DFT results

According to SevenNet-l3i5 (machine-learned potential), La3ScO [Pm-3m] (remark: without LO-TO splitting) has a highest Γ-point phonon frequency of 257 1/cm.

According to PET-OMat-S (machine-learned potential), AgCuF6 [P312] (+3.6% shear strain between [11-20] and [1-100]) (remark: without LO-TO splitting) has a highest Γ-point phonon frequency of 475 1/cm.

At the DFT (r2SCAN) level, Na2LaTlI6 (sodium lanthanum thallium iodide) [R3] (at 1 GPa) (remark: without LO-TO splitting) shows a highest Γ-point phonon frequency of 159 1/cm.

According to r²SCAN+D3(BJ), lithium zinc iodide (Li2ZnI4) [Cmmm] (remark: without LO-TO splitting) has a highest Γ-point phonon frequency of 291 1/cm.

According to MACE-MPA-0 (machine-learned potential), Mg3Zn3S2Se4 [Cm] (+2% uniaxial strain along [010]) (remark: without LO-TO splitting) has a highest Γ-point phonon frequency of 318 1/cm.

At the DFT-PBEsol level, LiCaP (lithium calcium phosphide) [P-6m2] (remark: without LO-TO splitting) shows a highest Γ-point phonon frequency of 490 1/cm.

At the DFT-PBEsol level, Ta3Ir [Pm-3n] (on the lattice of Mo3Ir) (remark: without LO-TO splitting) shows a highest Γ-point phonon frequency of 301 1/cm.

According to r²SCAN+D3(BJ), NbZnI4 (niobium zinc iodide) [C2/m] (with the lattice vectors of NbCdI4) (remark: without LO-TO splitting) has a highest Γ-point phonon frequency of 207 1/cm.